DFT results

V substituted at the W position in non-crystalline W39Si23N38, site-averaged by r²SCAN (remark: not checked against measurements; a learned potential made the glass; sites were chosen for an easy hop of the host's atom) → binding energy to a neighbouring W vacancy (positive if they attract) -0.22 eV, barrier to hop into a neighbouring W vacancy 0.99 eV, activation energy of the vacancy hop relative to W's own (barrier difference less binding) -0.26 eV
Ta substituted at the W position in non-crystalline W64B20N16, site-averaged by PBEsol on r²SCAN geometries (remark: not checked against measurements; a learned potential made the glass; sites were chosen for an easy hop of the host's atom) → binding energy to a neighbouring W vacancy (positive if they attract) 0.38 eV, barrier to hop into a neighbouring W vacancy 0.51 eV, activation energy of the vacancy hop relative to W's own (barrier difference less binding) -0.62 eV